First-principles data

Within PBEsol on HSE06 geometries, interstitial Ti (Ti_i) in β-Si3N4 (charge 0, spin 1, about Ci symmetry, nucleus: Si with 4 N at 1.73 to 1.74 Å, 3.47 Å from the atom with the most spin, mean of 2 alike, the lower in isotropic coupling's size of 2 such) (remark: this charge is never the stable one; the isotropic part lacks core polarization) is found to have an isotropic HFCC of ²⁹Si of -4.57 MHz and a b(²⁹Si) (A∥ = a + 2b) of 0.49 MHz.
the reaction of HBr with In(OH)2(SbH2)(H2O) in water to give InBr(OH)2(H2O) and SbH3 (un-ionized molecules at 1 M in pure water, without explicit solvation) was studied in DLPNO-CCSD(T)/CBS//B3LYP-D4 plus ωB97M-V/SMD solvation (remark: checked against only a few measurements), where its Gibbs free energy of reaction at 25 °C equals -49.1 kJ/mol.
polar orthorhombic (Pca21) ZrO2 with Te on 3.12% of the cation sites (stress-free, one quasi-random Zr31TeO64 cell) was studied in HSE06 on r²SCAN+rVV10 geometries (remark: not checked against measurements), where its calculated electronic band gap (counting any defect levels) equals 4.46 eV.
Within PBE0-D3(BJ)//ωB97X-D3(BJ), vapor-phase HfF(OH)2 splitting into neutral HfF(OH) and OH fragments (remark: not checked against measurements) is found to have a BDE at 0 K of 5.47 eV.
the reaction AlH2(dmap)* → AlH2* + dmap* on Cu(111) (dmap: 1-dimethylamino-2-propoxide) was studied in harmonic transition-state theory on r²SCAN+rVV10//rev-vdW-DF2 (remark: the same calculation in rev-vdW-DF2 missed its lab check on barriers; only an estimate, as no saddle converged; further bonds break past the saddle), where its log10(kf/s⁻¹) at 200 °C equals -8.9, its log10(kf/s⁻¹) at 300 °C equals -5.1, its log10(kf/s⁻¹) at 400 °C equals -2.5, its common logarithm of the rate constant of the back reaction in s⁻¹ per site, at 300 °C and unit coverages equals 4.7 and its reactive sticking coefficient at 300 °C (log10) equals -4.5.
the second intermediate in the aqueous cleavage of the Si-N bond of Si(NH2)(OH)2-NHSiH3 (a cluster model of silicon nitride) by H3PO4 (3 further explicit waters, etchant at 1 mol/L, associative path; at this point: adduct) was studied in ωB97M-V/SMD//B3LYP-D4, where its Si-N Wiberg bond order (bond to the leaving group) equals 0.46, its intrinsic atomic orbital (IAO) charge on the Si center equals 1.84 e and its leaving-nitrogen IAO charge equals -0.93 e.
Within RPBE-D3//r²SCAN+rVV10, Si2H6 on amorphous SiO2 with 4.1 OH/nm² (molecular adsorption, coverage 0.69 nm⁻²) (remark: the same calculation in r2SCAN+rVV10 missed its lab check; one small patch, and a learned potential made the glass; the surface is metastable, as it has a lower form) is found to have an adsorption energy (negative if bound) of -0.51 eV.
Ca-substituted m-phase Hf0.5Zr0.5O2 (P21/c) with a Ca cation fraction of 3.12% and a compensating O-vacancy fraction of 1.56% (coherent with the (111) plane of the polar phase at -1% biaxial strain, in its own most stable orientation, one SQS supercell (Zr16Hf15CaO63)) was studied in GGA-PBEsol (remark: not checked against measurements; the monoclinic phase is strongly distorted), where its short lattice constant of the pseudocubic cell equals 5.059 Å, its intermediate pseudocubic lattice parameter equals 5.163 Å and its longest pseudocubic lattice parameter equals 5.369 Å.
Within r²SCAN+rVV10, the reaction BH3(g) → BH2* + H* (dissociative adsorption; BH2 goes to the Sb atom and H to the Si atom) at the two atoms of one dimer (bare Si and bare Sb) on unpassivated, adsorbate-free Si(001) surface, 2×1 (surface supercell of 2.36 nm²) (remark: other bonds change too) is found to have a change in the product's energy relative to the separated reactants on including ZPE of 0.07 eV.
Within r²SCAN with spin–orbit coupling, Ni2B [I4/mcm, No. 140] (remark: not checked against measurements) is found to have a specific Sharvin conductance, (001) plane of 1.10 ×10¹⁵ S/m², a specific Sharvin conductance, (100) plane of 0.810 ×10¹⁵ S/m², a specific Sharvin conductance, (110) plane of 0.870 ×10¹⁵ S/m², a specific Sharvin conductance, (101) plane of 1.04 ×10¹⁵ S/m², a specific Sharvin conductance, (111) plane of 1.02 ×10¹⁵ S/m² and a ballistic conductance per area, mean over all planes of 0.963 ×10¹⁵ S/m².
the (102)[010] symmetric tilt grain boundary in rutile TiO2 was studied in r²SCAN (remark: not checked against measurements; may depend on the cell's size), where its Griffith work of fracture to the crystal's plain, relaxed surfaces equals 2.91 J m-2.
Within r²SCAN, an O atom (bonded to 3 In; 3.19 Å from the defect) at interstitial H (charge -1; as a hydroxyl; nearest metals In at 2.6 Å, In at 2.7 Å, In at 2.8 Å, In at 2.8 Å and Zn at 3.1 Å) in In-Ga-Zn oxide (amorphous, 4:2:3 metal atomic ratio) (remark: such values missed their lab check; a learned potential made the glass; it may ionize in a larger cell; metals trap two of the electrons, and in HSE06 such forms are almost never as stable as charge +1; includes a lasting rearrangement of the glass; the sign means little, as η is near 1) is found to have a ¹⁷O C_Q of 3.89 MHz and an EFG asymmetry parameter η of 0.94.
Within HSE06 on r²SCAN geometries, an In atom (bonded to 4 O; to 5 O without the defect; 2.74 Å from the defect) at an O vacancy holding two H (charge +2; as one H on metal and a hydroxyl; the missing O was bonded to 2 In, 1 Ga and 1 Zn; nearest metals Ga at 1.9 Å, Zn at 2.4 Å, In at 2.7 Å, In at 3.0 Å and In at 3.7 Å) in In-Ga-Zn oxide (amorphous, 3:2:1 metal atomic ratio) (remark: such values missed their lab check, which had only other elements; a learned potential made the glass) is found to have a ¹¹⁵In NQCC (C_Q) of -434 MHz.
Within HSE06-D3(BJ)//r²SCAN+rVV10, the ligand transfer O* + CCl4 → O-CCl3* + Cl*, which hands Cl to a top Hf atom (originally bonded to 6 O) on uncovered monoclinic HfO2 (-111) (cell area 1.31 nm²) (remark: not checked against measurements) is found to have an energy of adsorption before the reaction step (negative if bound) of -0.87 eV.
gaseous Bi(OtBu)3 (name: tris(tert-butoxo)bismuth) was studied in binary-encounter-Bethe (BEB) theory on Hartree-Fock orbitals with an ωB97M-V threshold (remark: not checked against measurements), where its σ_max (total electron-impact ionization) equals 39.3 Å² and its incident electron energy at maximum ionization cross section equals 78 eV.
Within r²SCAN, an O atom (bonded to 1 Ga and 2 Zn; 2.67 Å from the defect) at an O vacancy (charge 0; the missing O was bonded to 1 In, 1 Ga and 1 Zn; nearest metals Zn at 1.4 Å, Ga at 1.7 Å, In at 1.9 Å, Zn at 2.8 Å and Zn at 3.4 Å) in amorphous InGaZnO4 of low density (5.53 g/cm³) (remark: such values missed their lab check; a learned potential made the glass) is found to have a ¹⁷O C_Q of 5.47 MHz and an EFG asymmetry parameter η of 0.37.
The etch step NF3(g) → F (on 3 Ag) + NF2 (near the surface, with no covalent bond to it) (NF3 breaking its N-F bond) on bare Ag(111) (1.15 nm² cell) was studied in RPBE//r²SCAN+rVV10 (remark: not checked against measurements; a structure isn't fully relaxed; the path was followed in a higher electronic state), where its E(TS) − E(adsorbed state) equals 0.20 eV, its ΔETS (relative to the separated reactants) equals 0.36 eV, its Ea,rev equals 0.86 eV and its highest overall barrier between any state and a later state on the energy profile equals 0.36 eV.
Within rev-vdW-DF2, cleavage of hydrogen from surface-bound SiHF, with SiF and H both staying adsorbed, on tetragonal WSi2(112) terminated by silicon (remark: this method missed its lab check; the surface itself rearranges; the barrier may be too low, as DFT didn't follow the whole path) is found to have a barrier height from the adsorbed reactant to the transition state of 0.63 eV.
A self-supporting film (orientation (100), thickness 0.71 nm) of CoAl [Pm-3m, No. 221] (5-atomic-layer slab with two Al-terminated surfaces) was studied in RPBE on rescaled PBEsol geometries, where its density of states at the Fermi level equals 0.544 states/(eV atom).
A P-for-Ge substitution (P_Ge) in zinc blende GeSi [F-43m, No. 216] was studied in DD-RSH-CAM (remark: not converged with the cell's size; a less sure level; may be too deep; this method missed its lab check), where its (1+/0) CTL above the VBM equals 0.98 eV and its (1+/0) CTL below the CBM equals 0.03 eV.
gaseous MoCp2F (name: bis(cyclopentadienyl)fluoromolybdenum) was studied in binary-encounter-Bethe (BEB) theory on Hartree-Fock orbitals with an ωB97M-V threshold (remark: not checked against measurements; its ionization threshold is unsure; Hartree-Fock's electronic state may differ from DFT's), where its total electron-impact ionization cross section at 50 eV equals 25.1 Å², its total electron-impact ionization cross section at 70 eV equals 26.8 Å², its total electron-impact ionization cross section at 100 eV equals 26.4 Å², its total electron-impact ionization cross section at 200 eV equals 21.3 Å², its total electron-impact ionization cross section at 500 eV equals 12.7 Å² and its total electron-impact ionization cross section at 1000 eV equals 7.75 Å².
isolated Al adatom on an unsupported 1T-PtSe2 monolayer was studied in rev-vdW-DF2, where its most stable charge state for EF at midgap equals 0.00 e.
Within HSE06 (relaxed in HSE06), an interstitial N2 molecule in a-InGaZnO of composition In:Ga:Zn = 1:4:1 (void-adjacent site where it sits as molecular N2 in charge state 0, neither N bonded to a metal, EF at the CBM, relative to N2 gas) (remark: a learned potential made the glass; not checked against measurements; without dispersion; one site in one model) is found to have a formation energy of the defect in the 0 charge state of 1.56 eV.
Within PBE0-D3(BJ), the gas-phase reaction Sr(Me-amd)2 + H2O → Sr(OH)(Me-amd) + HMe-amd (Me-amd: N,N'-dimethylacetamidinato) (remark: not checked against measurements) is found to have a ΔH_rxn at 298 K of 35.3 kJ/mol and an entropy of reaction at 298 K and 1 bar of 47 J/(mol K).
Within RPBE at r²SCAN's lattice, Sb on Si's site next to interstitial H in diamond cubic Si [Fd-3m] (charge 0, C3v symmetry) is found to have a H-Si bond distance at the defect in the 64-site cell with one k-point of 1.580 Å.
RuO4 adsorbed on a full inhibitor layer of C6H6 (bound by C6H6 → C6H6*; 2.5 per nm²) on bare Ru(0001) (1.57 nm² cell) was studied in r²SCAN+rVV10, where its shortest distance from the molecule's O to the surface's Ru equals 2.19 Å, its z-position of the precursor Ru relative to the top heavy atom of the undisturbed layer equals 1.4 Å and its Bader charge of the adsorbate equals -1.34 e.
Within ωB97M-V without VV10//ωB97X-D3(BJ), gaseous NbCl (name: niobium monochloride) is found to have a permanent dipole moment (PDM) of 4.00 D.
perovskite SrTiO3 with 2 Nb for Ti and 1 Sr vacancy in 8 formula units (lowest arrangement found, stress-free, space group P2, pseudocubic axes a ≤ b ≤ c, single domain at 0 K and fixed strain) was studied in r²SCAN+rVV10 with PBEsol's Born charges and ε∞ (remark: this method missed its lab check; the cell is polar, so this may be a frozen ferroelectric's response; omits the quantum motion that keeps real SrTiO3 non-polar), where its effective dielectric constant along the b axis over a ±1 MV/cm field range equals 205, its P(1 MV/cm) − P(0) along b equals 18.06 μC/cm2 and its volumetric capacitive energy density at 1 MV cm⁻¹ along b equals 7.38 J/cm³.
The reaction MoCl5 → MoCl4* + Cl* (dissociative adsorption) on TiN(100) surface without adsorbates (surface supercell of 1.16 nm²) was studied in rev-vdW-DF2//r²SCAN+rVV10 (remark: r2SCAN+rVV10 missed its lab check on barriers; its electronic state is in doubt), where its barrier height referenced to the adsorbed state equals 0.87 eV, its energy of the transition state above the separated reactants equals -4.83 eV and its reverse reaction barrier equals 1.14 eV.
Within r²SCAN, an O vacancy with added S near the interface of amorphous HfO2 on amorphous InGaZn4O7 (0.2 Å into the amorphous HfO2 from interface 1) (remark: one site in one model; one charge is only metastable; includes a wider rearrangement of the stack; the same calculation in HSE06 missed its lab check) is found to have a (+4/+3) charge transition level above the VBM of amorphous InGaZn4O7 of 2.05 eV, a (+4/0) charge transition level above the VBM of amorphous InGaZn4O7 of 1.40 eV and a (+2/+1) charge transition level above the VBM of amorphous InGaZn4O7 of 1.88 eV.
aqueous hydrolysis of the silicon–nitrogen bond by H2O in silicon nitride modeled as the Si(NH2)2F-NHSiH3 cluster (associative mechanism, in pure water, 3 extra water molecules treated explicitly) was studied in ωB97M-V/SMD//B3LYP-D4 (remark: this method missed its lab check), where its electronic energy of INT3 (adduct) relative to the separated reactants equals -35.3 kJ/mol, its ΔEel(TS4, H transfer) vs. separated reactants equals -31.9 kJ/mol, its electronic energy of INT4 (adduct) relative to the separated reactants equals -51.3 kJ/mol and its product complex (PC) electronic energy relative to infinitely separated reactants equals -122.5 kJ/mol.
the aqueous equilibrium [VO(OH)3] + HF ⇌ [VOF(OH)2] + H2O was studied in r²SCAN-D4/SMD//B3LYP-D4 with 12 explicit outer waters (remark: not checked against measurements, and ωB97M-V/SMD's mean absolute error on binding constants is 1.8 log units; a species often fell apart among outer waters), where its logarithmic equilibrium constant log K at 25 °C equals 1.2.